DFT results

When Ta4InC2As in P-6m2, hexagonal is calculated with r²SCAN, the EFG Vzz (In) is -20.9 ×10²¹ V/m², the EFG asymmetry (In) is 0.00, the magnitude of the In quadrupole coupling constant is 389 MHz, the highest ν_NQR(In) is 64.9 MHz, the EFG Vzz (C) is 0.16 ×10²¹ V/m² and the EFG asymmetry (C) is 0.00. When Mg2ZnS3 in Cc is calculated with r²SCAN, the EFG Vzz (Zn) is -0.33 ×10²¹ V/m², the EFG asymmetry (Zn) is 0.35, the magnitude of the Zn quadrupole coupling constant is 0.967 MHz and the highest ν_NQR(Zn) is 0.283 MHz. When Ba2AuAl6Si4 in R-3m, rhombohedral is calculated with r²SCAN, the EFG Vzz (Ba) is -5.71 ×10²¹ V/m², the EFG asymmetry (Ba) is 0.00, the magnitude of the Ba quadrupole coupling constant is 32.6 MHz and the highest ν_NQR(Ba) is 16.3 MHz. We ran r²SCAN on TiTaZn4 in Pmmm, orthorhombic and found that its EFG Vzz (Ti) is -7.88 ×10²¹ V/m², its EFG asymmetry (Ti) is 0.13, its magnitude of the Ti quadrupole coupling constant is 47.1 MHz, its highest ν_NQR(Ti) is 10.1 MHz, its EFG Vzz (Ta) is -49.4 ×10²¹ V/m² and its EFG asymmetry (Ta) is 0.08.